According to r²SCAN+rVV10//rev-vdW-DF2, Ti(CH3CH(CH3)O)4* → Ti(CH3CH(CH3)O)3* + CH3CH(CH3)O* on Si-terminated C54-TiSi2(111) with 4.4 I nm⁻² preadsorbed (periodic surface cell of 1.82 square nanometres) (remark: the same calculation in rev-vdW-DF2 missed its lab check on clean surfaces' barriers; the surface itself rearranges; the layer rearranges into a higher form than its reference, and a lower one may exist; only an estimate, as no saddle converged; it binds differently on the clean surface) has a transition-state energy relative to that on the clean surface, both referenced to the gas phase of 0.69 eV.
According to optB88-vdW//rev-vdW-DF2, the reaction Ni(CH2CHCH2)(Cp)* → Ni(cyclo[CCHCHCHCH])(CH2CHCH2)* + H* on Al/Ni-terminated NiAl(110) precovered with 22.4 Ni per nm² (periodic surface cell of 0.94 square nanometres) (remark: the same calculation in rev-vdW-DF2 missed its lab check on clean surfaces' barriers; the barrier may be too high, as the path starts above the reactants' lowest state; only an estimate, as no saddle converged; it binds differently on the clean surface) has a transition-state energy relative to that on the clean surface, both referenced to the gas phase of -2.30 eV.